First-principles data

* Ti3Fe3Ir3In2Ga (Imm2): hybrid DFT (HSE06) energy relative to the composition-weighted average of TiFeIrGa and TiFeIrIn in their F-43m forms 8.456 meV/atom